DFT results

Fe (Fm$\bar{3}$m, No. 225), +2.4% [001]/[110] shear strain; rVV10; total magnetic moment per atom: 0.89 Bohr magnetons per atom; vs experimental value: unstrained Fe (cubic): saturation moment per atom 2.22 μB (low temperature)